DFT results

At the PBEsol+D3(BJ) level, Pb3Ge2Si [P3m1] (on the lattice of Sn3Ge2Si) shows an electronic DOS in a window of about ±0.2 eV centered on the Fermi energy of 0.092 states/eV per atom. At the HSEsol+SOC level, Ti5Zr [P-62m] (on the lattice of Ti5Ta) shows an electronic DOS in a window of about ±0.2 eV centered on the Fermi energy of 0.618 states/eV per atom. According to HSEsol+SOC, BaCdAl2Si [Imm2] has an electronic DOS in a window of about ±0.2 eV centered on the Fermi energy of 0.202 states/eV per atom. At the HSE06 level, gallium germanide (GaGe5) [P-6m2, #187] shows an electronic DOS in a window of about ±0.2 eV centered on the Fermi energy of 0.434 states/eV per atom. At the rev-vdW-DF2 level, cobalt gallium germanide (Co2GaGe) [Fm-3m, #225] ((001) biaxial strain, ε = +4.5%) shows an electronic DOS in a window of about ±0.2 eV centered on the Fermi energy of 0.686 states/eV per atom, an average electron speed at the Fermi level of 2.834 10⁵ m/s, a spin polarization near EF of -8.62 %, a highest spin magnetic moment among all atomic sites of 0.552 Bohr magnetons, an E(ε) − E(0) of 32.52 meV atom⁻¹ and a mean biaxial stress (tension positive) of 8.756 GPa. At the r2SCAN-L level, Sc4Se3S [Pm-3m] (remark: doubtful: the k-mesh, or the interpolation on it, may be too coarse) shows an electronic DOS in a window of about ±0.2 eV centered on the Fermi energy of 0.612 states/eV per atom. At the r2SCAN+SOC level, Hf2V2C3N [Pmmm, #47] (in the Hf2Ta2C3N lattice) shows an electronic DOS in a window of about ±0.2 eV centered on the Fermi energy of 0.406 states/eV per atom. According to r2SCAN-L, V2Fe intermetallic [P-3m1, #164] (pressure: 7.5 GPa) has an electronic DOS in a window of about ±0.2 eV centered on the Fermi energy of 0.511 states/eV per atom.